compound & symmetry & case & theory & remark & isotropic average of the dilute-limit defect resistivity per at.% [μΩ cm per at.%] \\
\hline
Ru$_2$Al$_3$ & I4/mmm, no. 139 & F at a vacancy of Ru near Ru on Al's site, replacing one 2a Al atom & RPBE + defect scattering theory & not checked against measurements & 87.1 \\
Al$_3$Nb & I4/mmm, no. 139 & pair made of a niobium-site vacancy and hydrogen in an interstitial position, TiAl3 prototype, Pearson symbol tI8 & RPBE + defect scattering theory & not checked against measurements; only the initial slope, as a whole at.% may add far less; may not be converged with the cell's size & 74.4 \\